Simulation summary

formula & theory & remark & thermochemical onset at 0 K [eV] \\
\hline
dissociative electron attachment to gas-phase GeCl$_3$ yielding GeCl$_2$⁻ + Cl & r2SCAN-D4//ωB97X-D3(BJ) & not checked against measurements & 0.60 \\
gas-phase dissociative electron attachment e⁻ + AlH2(nBu) → AlH2⁻ + nBu & CCSD(T)//ωB97X-D3(BJ) & not checked against measurements & 2.21 \\
the gas-phase dissociative ionization e⁻ + BH2I → BHI⁺ + H + 2 e⁻ & ωB97M-V//ωB97X-D3(BJ) & not checked against measurements & 11.68 \\
the gas-phase dissociative ionization e⁻ + SH(OEt) → S(OEt)⁺ + H + 2 e⁻ & PBE0-D3(BJ)//ωB97X-D3(BJ) & not checked against measurements & 11.74 \\